Computed values

monoclinic zirconia, Ti_Zr, charge -1, spin 1/2, about C1 symmetry, nucleus: O with 1 Ti at 2.03 Å and 2 Zr at 2.04 to 2.11 Å, 2.03 Å from the atom with the most spin | HSE06 | site-projected net spin of p character (PAW sphere) -0.002 electrons